{"formula": "Zn3Ba2As2O2", "sg": "I4/mmm", "xc": "LAK", "calculated band gap [eV]": 0.81}